Calculated properties

When Ba₂O₉SrZr₃ (Cmmm, No. 65) is calculated with DFT-PBE, the effective mass of electrons is 0.51 mₑ. When an atomically thin sheet of Cl₃In (at the lattice parameters of InBr₃) is calculated with BLYP (remark: without LO-TO splitting), the ω_max(Γ) is 248 1/cm.